DFT results

With RPBE, we obtain for CHf4N5Nb2 (P-3m1) a theoretical Eg of 0.0 eV.